We ran B3LYP-D4/C-PCM on the first transition state in the aqueous cleavage of the Si-Si bond of SiH2-SiH2 in the ring SiH2(SiH2)5 (a cluster model of amorphous silicon) by OH⁻ (3 further explicit waters, etchant at 1 mol/L, associative path; at this point: Si-O forms) and found that its Si-Si bond distance (bond to the leaving group) is 2.343 Å, its imag. freq. (abs. value) is 100 1/cm, its bond-forming Si–O distance is 2.310 Å and its entering group–reaction centre–leaving group angle is 84 deg.
We ran PBE0-D3(BJ)//ωB97X-D3(BJ) on the gas-phase ion-pair formation e⁻ + HC3N → CHCC⁻ + N⁺ + e⁻ (parent molecule: cyanoacetylene) (remark: not checked against measurements; a ground state's spin is unsure) and found that its thermochemical onset at 0 K is 21.01 eV.
We ran r²SCAN + T-matrix and Boltzmann transport on oxygen on the phosphorus site in cubic BP (neutral, 1 unpaired electron, 1e20 defects/cm³) (remark: this method missed its lab check; leaves out scattering by the defect's spin or reorientation) and found that its average phonon-defect scattering rate at 1.5 THz is 0.073 ns⁻¹, its average phonon-defect scattering rate at 2 THz is 0.23 ns⁻¹, its average phonon-defect scattering rate at 3 THz is 1.2 ns⁻¹, its average phonon-defect scattering rate at 4 THz is 4.4 ns⁻¹, its average phonon-defect scattering rate at 6 THz is 34 ns⁻¹ and its average phonon-defect scattering rate at 8 THz is 57 ns⁻¹.
When Zn at the symmetric [1-100] tilt grain boundary with (11-21) boundary plane in hcp Ru (one solute atom per 0.84 nm²) is calculated with RPBE (remark: only its sign in r2SCAN was checked against measurements), the Δ(2γ_int) per solute atom in the Rice-Wang model, solute in the as-cleaved position (negative = embrittling) is -1.24 eV.